DFT results

* Cr3Mn3As2 in C2: PBE computed E_g sampled on the k-grid (possibly larger than the full-zone gap, set to 0 when less than 0.1 eV) 0.00 eV